First-principles data

## ordered Ga0.25Al0.75N (space group P-4m2), Zn on the Al site (site 2 of 2), 1 out of 24
r2SCAN+D3(BJ) results
net spin magnetisation per cell: 1 μ_B
maximum site-projected spin moment: 0.146 μ_B